Computed values

Compound & Symmetry & System & Functional & Remark & Result \\
\hline
L12 PdPt₃ & - & - & PET-OMat-S (machine-learned potential) & - & cell volume per atom 15.5 Å³/atom \\
trigonal Al₃NPAs & P3m1 & under uniaxial strain of +2% in the [11̄00] direction & AM05 & - & strain energy 1.352 meV atom⁻¹; uniaxial normal stress (compression negative) 1.342 GPa \\
tetragonal Pt₄MoW & P4/mmm & under uniaxial strain of +1.6% in the [001] direction & HSE & without LO-TO splitting & highest phonon wavenumber at q = 0 (without LO–TO splitting) 240 cm⁻¹ \\
cubic Rb₂SBr₆ & Fm3̄m & - & GGA-PBEsol & - & lowest ω_opt(Γ) (< 0 if imaginary) 27.14 cm⁻¹; relative permittivity εr (electronic contribution, averaged over directions) 5.130; n_avg (long-wavelength limit, mean over directions) 2.265; Δn (ne − no) 0.000 \\
tetragonal Pt₂IrTi & P4/mmm & - & r²SCAN & - & cell volume per atom 14.7 Å³/atom \\
tetragonal InSr₂Ba & I4/mmm & - & HISS & - & C33 19.17 GPa; C44 13.04 GPa; Poisson's ratio (Hill) 0.230; longitudinal wave velocity of the polycrystalline aggregate 2.814 km s⁻¹; transverse acoustic velocity vT in polycrystalline form 1.666 km s⁻¹; θD^el 151.1 K \\
cubic IrBi₂ & Fm3̄m & - & OFR2 & - & N(E) within ~0.2 eV of EF 0.537 states/eV per atom; Fermi-surface average of vF 7.486 10⁵ m/s \\
orthorhombic BiRu₂Mn & Immm & - & HSE12s & - & N(E) within ~0.4 eV of EF 0.322 states/eV per atom; spin polarization near the Fermi level 40.32 %; max. atomic spin moment ms 4.407 Bohr magnetons \\
tetragonal NbTiHfGe & P4mm & - & HSE & - & cell volume per atom 17.7 Å³/atom \\
trigonal Cu₂Mg₂Ca₃As₄ & P3̄m1 & - & r²SCAN & - & directionally averaged hole effective mass (harmonic mean) 0.163 m_e \\
hexagonal Sn₂Cu₂ZrY & P6̄m2 & - & r²SCAN & - & crystallographic density Dx 7.422 g/cc; ⟨dNN⟩ 2.720 Å; length of lattice vector a 4.401 Å; cell parameter along the c axis 7.263 Å; average Sn-site bond length (3 nearest neighbors) 2.590 Å \\
trigonal Nb₂C & P3̄m1 & - & GGA-PBEsol & - & N(E) within ~0.2 eV of EF 0.496 states/eV per atom; Fermi-surface average of vF 2.941 10⁵ m/s \\
orthorhombic Al₂ZnTi₃ & Cmmm & - & HSE & without LO-TO splitting & highest phonon wavenumber at q = 0 (without LO–TO splitting) 319 cm⁻¹ \\
orthorhombic VNO₂F₆ & Cmmm & - & optPBE-vdW & - & cell volume per atom 12.8 Å³/atom \\
orthorhombic AlCuNi₂ & Pmmm & - & r²SCAN & - & electron-phonon interaction constant lambda 0.137; electron MFP at 300 K 21.27 nm \\
trigonal Ga₃InN₂As₂ & P3m1 & - & r²SCAN & - & cell volume per atom 17.8 Å³/atom \\